Computed values

Q: What does phonons alone in PBEsol, at 300 K give for In5S2Ta (space group P-6m2, No. 187)?
A: The mean free path of electrons at 300 K is 6.9 nm.

Q: What does optB86b-vdW give for Au3Cs3Hg (space group P-62m, No. 189)?
A: The calculated band gap is 0.1 eV.